DFT results

Ni4Pd3Fe (I4/mmm) by hybrid DFT (HSE06) → computed band gap 0.00 eV
AlAu (P4/nmm), (110) face, 10.0 Å slab by r2SCAN+SOC → work function 4.58 eV